compound  space group  system  method  remark  result
non-crystalline In–Ga–Zn oxide with [In]:[Ga]:[Zn] = 1:3:6  -  O atom (bonded to 1 Ga and 3 Zn; 3.52 Å from the defect) at interstitial H (charge -1; as a hydroxyl; nearest metals Zn at 2.5 Å, Ga at 2.5 Å, Zn at 2.5 Å, Ga at 2.7 Å and Zn at 3.0 Å)  DFT-r2SCAN  not checked against measurements; a learned potential made the glass; metals trap two of the electrons, and in HSE06 such forms are almost never as stable as charge +1; includes a lasting rearrangement of the glass; without the cell's charged background, about 0.2 eV higher per unit of positive charge; with the core hole its sign may differ  initial-state O 1s core-level binding energy shift relative to the O average in the defect-free film -0.35 eV; initial-state O 1s core-level shift (CLS) from the same atom's binding energy in the pristine structure -0.35 eV
diamond cubic Si  Fd-3m  Al on Si's site next to Al on Si's site, net spin 0 μB at charge 0 and 1 μB at charge -1  DFT-HSE06  from an extrapolated curve; such barriers missed their lab check, and real ones can be far lower  classical thermal barrier for electron capture from the 1D configuration-coordinate model, starting charge state 0 0.07 eV; classical activation energy for hole capture at charge -1, from the CC diagram 0.17 eV
C-type yttria  -  complex of Zr on the Y site and a vacant O site, charge 0, spin 1/2, on the Y site with 6 O at a mean 2.28 Å, about C1 symmetry, nucleus: Zr with 5 O at 2.08 to 2.32 Å, part of the defect and with the most spin  DFT-HSE06  the isotropic part is numerically unsure by about 3 MHz; the isotropic part lacks core polarization  smallest-magnitude principal value of the ⁹¹Zr hyperfine tensor -15.1 MHz; A(⁹¹Zr) principal value (middle in magnitude) -17.6 MHz; largest-magnitude principal value of the ⁹¹Zr hyperfine tensor -37.3 MHz
amorphous Ga-Zn oxide (Ga:Zn = 1:5)  -  O atom (bonded to 4 Zn at 1.96 to 2.01 Å), defect-free, quenched sample 5  DFT-r2SCAN  such values missed their lab check; a learned potential made the glass  NQCC C_Q for ¹⁷O 1.01 MHz; electric field gradient asymmetry parameter 0.88
α-cristobalite SiO2(101) with 4.9 single silanols per nm²  -  reaction O-BCl2* + H2O2 → O-BCl(OOH)* + HCl (co-reactant's ligand exchange; following O-H* + BCl3 → O-BCl2* + HCl; the grafted B is bonded to one O of the surface), 1.63 nm² cell  r2SCAN+rVV10  this method missed its lab check on barriers  activation energy E_a measured from the adsorbed state 0.31 eV; energy of the activated complex with the isolated reactants taken as zero -0.58 eV; activation barrier for the reverse reaction, starting from the adsorbed products 0.40 eV; overall kinetic barrier (largest E_later − E_earlier over all pairs of states, counting desorption) 0.52 eV
metal-insulator-metal stack of amorphous HfO2 and amorphous SiO2 with TiN(001) electrodes (oxygen excess of 1.7 nm⁻²)  -  O atom (bonded to 2 Si at 1.59 to 1.66 Å with an angle of 166°; 2.2 Å from the defect's centre; 4.0 Å into the amorphous SiO2 from the electrode's outer plane) at an O vacancy (2.0 Å into the amorphous SiO2 from the electrode's outer plane) in a stack  r2SCAN ΔSCF  atoms' shifts narrowly missed their lab check; one small model of the interface; the stack has a lower, rebuilt form; the shift's zero is unsure by a few tenths of an eV; includes this model's interface dipole  O 1s XPS peak shift toward higher binding energy relative to the mean line of defect-free a-HfO2 at 3–5.5 Å from the metal 0.26 eV
gas-phase ligand exchange CpMo(CO)2(allyl) + AlH(CH3)2 → CpMo(CO)2H + Al(CH2CHCH2)(CH3)2  -  -  transition-state theory with Eckart tunneling on ωB97M-V//ωB97X-D3(BJ)  not checked against measurements  decadic logarithm of the fraction of reactive collisions in the infinite-pressure limit at 100 °C -16.7; decadic logarithm of the fraction of reactive collisions in the infinite-pressure limit at 200 °C -14.2; decadic logarithm of the fraction of reactive collisions in the infinite-pressure limit at 300 °C -12.7; decadic logarithm of the fraction of reactive collisions in the infinite-pressure limit at 400 °C -11.7
bare (0001)-oriented ruthenium surface  -  C atom (in C14H18Ru; bonded to H and 2 C, and to Ru of the surface; C-C 1.43 to 1.47 Å, C-surface Ru 2.19 Å) of reacted Ru(EtCp)2 (rearranged), at a coverage of 0.99/nm²  RPBE ΔSCF on r2SCAN+rVV10 geometries  not checked against measurements; other products may be lower  core-level C 1s binding-energy shift (relative to C bonded to H, 2 C and Ru in gaseous Ru(EtCp)2, the lower in binding energy of 2 such, after adding the adsorbate-free surface's work function) -1.10 eV
O-site F dopant in amorphous InGaZnO (In/Ga/Zn = 1/3/2)  -  on the oxygen site formerly bound to gallium at 1.85 Å, indium at 2.06 and 2.12 Å and zinc at 2.47 Å  DFT-r2SCAN  a learned potential made the glass; not checked against measurements; one site in one model; one of its charges may have a lower form; the ion has left its site, so it's more like an interstitial near a neutral vacancy; it settled at another place or with other bonds  transition level (+/-) below E_c -1.02 eV
isolated slab with 4 metal-atom layers built from bulk ferroelectric Pca21 Hf0.5Zr0.5O2 in the (100) orientation  -  polar axis: c, cation order: alternating Hf/Zr planes, in-plane lattice: relaxed, areas: as cut, adsorbates: none, face labels: by as-cut polarization  r2SCAN+rVV10  not checked against measurements; the film left that phase as it relaxed, and what it became depends on the search; rough  E(triplet) − E(singlet) 5.4 eV
the reaction CHNH2* → CHNH* + H* on Al-terminated Ni2Al3(10-11)  -  -  r2SCAN+rVV10//rev-vdW-DF2  the same calculation in rev-vdW-DF2 missed its lab check  activation energy from the adsorbed reactant 1.17 eV
non-crystalline In–Ga–Zn oxide with [In]:[Ga]:[Zn] = 2:1:1  -  O atom (bonded to 1 In, 2 Ga and 1 Zn; 2.73 Å from the defect) at interstitial H (charge -1; as H on metal; nearest metals Ga at 1.6 Å, In at 2.6 Å, Ga at 2.7 Å, Zn at 2.7 Å and Ga at 2.8 Å)  DFT-r2SCAN  such values missed their lab check; a learned potential made the glass; usually not the lowest form at this charge  NQCC C_Q for ¹⁷O -1.72 MHz; electric field gradient asymmetry parameter 0.79
polar orthorhombic (Pca21) HfO2 with Ba on 3.12% of the cation sites and Mo on 3.12% of the cation sites  -  stress-free, one quasi-random Hf30BaMoO64 cell, uniform polarization reversal with oxygen crossing the cation planes, through Pbcm  r2SCAN+rVV10  -  V/N_cation at the transition state 32.93 Å³; calculated band gap (at the transition state) 1.84 eV
MoP  P-6m2  dissolved Ga, rich limits set by the pure elements or spontaneous vacancies, ignoring other compounds  DFT-r2SCAN  this method missed its lab check  Q (V_P mechanism, equilibrium, Mo-rich, from the most stable site) 3.75 eV; P-rich equilibrium activation enthalpy of diffusion via V_P, with its most stable site as the zero of energy 5.16 eV
gaseous ZnBr  -  name: zinc monobromide  binary-encounter-Bethe (BEB) theory on Hartree-Fock orbitals with an ωB97M-V threshold  this method missed its lab check  maximum total electron-impact ionization cross section 7.36 Å²
clean AlAs(110) slab  -  reaction GeH4(g) → GeH3* + H* (dissociative adsorption; GeH3 goes to the Al atom and H to the As atom) at two bonded surface atoms (bare Al and bare As), calculated in a cell of 1.36 square nanometers  RPBE//r2SCAN+rVV10  not checked against measurements  initial-state adsorption energy ΔE_ads (negative if energetically favourable) 0.02 eV; ΔE_rxn (separated reactants → product) 0.49 eV; energy of reaction from the separated reactants to the product, minimized over the sites tried -0.16 eV
bixbyite indium(III) oxide  #206  Os on the In site, charge +3, spin 1, on the In site with 6 O at a mean 2.19 Å, about C2 symmetry, nucleus: Os with 6 O at 1.85 to 2.08 Å, part of the defect and with the most spin  DD-PBE0 on HSE06 geometries  transition-metal guests' couplings missed their lab check; the orbital term is left out, and may be large; the isotropic part lacks core polarization  b(¹⁸⁹Os) (with A∥ = a + 2b) 26.9 MHz
a-InZnO (In:Zn = 1:2)  -  Zn atom (bonded to 3 O; to 4 O without the defect; 1.66 Å from the defect) at an O vacancy with one H 2.6 Å away (charge -1; as H on metal; the missing O was bonded to 2 In and 1 Zn; the metals nearest to the vacant site are Zn at 1.7 Å, In at 1.7 Å, In at 1.9 Å, In at 3.2 Å and Zn at 3.7 Å)  HSE06 on r2SCAN geometries  such values missed their lab check; a learned potential made the glass; metals trap two of the electrons, and in HSE06 such forms are almost never as stable as charge +1  ⁶⁷Zn quadrupolar coupling constant C_Q -9.5 MHz
bare (0001)-oriented slab of hexagonal La2O3  -  Cl atom (in ClF; bonded to F, and to La of the surface) of reacted ClF3 (split into ClF (on La) and 2 × F (on La)), at a coverage of 0.83/nm²  r2SCAN+rVV10  other products may be lower  length of the Cl–F bond 1.70 angstrom; Cl(adsorbate)-La(surface) bond distance 3.39 angstrom; Δz above the uppermost heavy atom of the adsorbate-free surface 1.9 angstrom
a-GaZnO (Ga:Zn = 1:1)  -  O atom (bonded to 2 Ga and 2 Zn; 3.82 Å from the defect) at an O vacancy holding one H (charge +1; as H on metal; the missing O was bonded to 2 Ga and 1 Zn; nearest metals Ga at 1.8 Å, Ga at 1.9 Å, Zn at 2.6 Å, Zn at 2.9 Å and Ga at 3.3 Å)  HSE06 on r2SCAN geometries  such values missed their lab check; a learned potential made the glass; the sign means little, as η is near 1  NQCC C_Q for ¹⁷O 2.16 MHz
InAl3P4  P-43m  Ir on Al's site, an ordered alloy  r2SCAN with HSE06 band edges  -  zero-phonon line (ZPL) for electron capture at q = +1 1.45 eV; Franck–Condon shift for electron capture at charge +1 0.16 eV; mean phonon energy ħω for electron capture at q = +1 36 meV; lower bound on the electron–phonon coupling strength (Huang–Rhys S) for electron capture at defect charge +1 4.3; classical nonradiative multiphonon (NMP) barrier for electron capture in charge state +1 2.69 eV; luminescence band width at 300 K for capture of an electron by the defect with charge +1 0.23 eV
non-crystalline In–Ga–Zn oxide with [In]:[Ga]:[Zn] = 1:1:2  -  Zn atom (bonded to 5 O; 3.37 Å from the defect) at an O vacancy (charge +2; the missing O was bonded to 2 In, 1 Ga and 1 Zn; nearest metals In at 2.3 Å, Zn at 2.5 Å, Ga at 2.8 Å, In at 2.8 Å and Ga at 3.0 Å)  HSE06 on r2SCAN geometries  such values missed their lab check; a learned potential made the glass; the sign means little, as η is near 1  ⁶⁷Zn quadrupolar coupling constant C_Q 16.9 MHz
short-circuited TiN(111)/Hf0.5Zr0.5O2(001)/TiN(111) capacitor with a polar Pca2_1 film and Ti-terminated electrodes  -  8 cation planes thick, ordered alloy, rock-salt TiN strained to fit the film, abrupt single-domain model, polarization counted from cubic fluorite, with Mo in place of the metal of the electrode's first plane at its top interface, polarized toward the top interface, planes counted from the interface that the polarization points away from  r2SCAN+rVV10  not checked against measurements  layer-resolved out-of-plane cation–anion polar shift (cation layer 2) 0.31 angstrom; layer-resolved out-of-plane cation–anion polar shift (cation layer 3) 0.32 angstrom; layer-resolved out-of-plane cation–anion polar shift (cation layer 4) 0.33 angstrom; layer-resolved out-of-plane cation–anion polar shift (cation layer 5) 0.33 angstrom; layer-resolved out-of-plane cation–anion polar shift (cation layer 6) 0.34 angstrom; layer-resolved out-of-plane cation–anion polar shift (cation layer 7) 0.34 angstrom
gas-phase ion-pair formation e⁻ + CoCp(CO)(thf) → CoCp(CO)⁻ + THF⁺ + e⁻  -  thf: tetrahydrofuran  r2SCAN-D4//ωB97X-D3(BJ)  not checked against measurements; a ground state's spin is unsure  thermodynamic threshold (T = 0 K) 8.32 eV